First-principles data

1. Co(CO)3(NO) adsorbed on bare Ge(100), with buckled dimers (p(2×2)), coverage 0.78 per nm², intact: r²SCAN+rVV10 shortest bond from adsorbate Co to surface Ge 2.44 Å, shortest bond from adsorbate N to surface Ge 2.04 Å, largest change in Co-N bond length on adsorption 0.250 Å, largest change in N-O bond length on adsorption 0.056 Å, largest change in Co-C bond length on adsorption -0.019 Å